First-principles data

Mn5Si3-type Si3Zr5, Cr_{Zr} (8-fold site), with 10% chromium; r2SCAN+SOC; near-Fermi-level density of states (DOS, window half-width ≈ 0.4 eV) 0.499 states/eV per atom
rhombohedral CoRh2S3Se (R-3m, #166); DFT-PBEsol; near-Fermi-level density of states (DOS, window half-width ≈ 0.4 eV) 0.576 states/eV per atom; shear modulus (VRH average) 47.82 GPa; Young's modulus E in the Hill approximation 129.7 GPa; highest Γ-point phonon frequency of the simulation cell 399.9 1/cm; ν (Hill average) 0.356; longitudinal acoustic velocity (polycrystalline average) 5.728 km s⁻¹
monoclinic AgCdInS3 (Cm, #8); hybrid DFT (HSE06); computed lowest direct bandgap 1.263 eV
monoclinic CLiO2 (P2_1/c, #14), N_{C}, 1/8 substitution; hybrid DFT (HSE06) (remark: doubtful); computed widest gap in the density of states around E_F 2.509 eV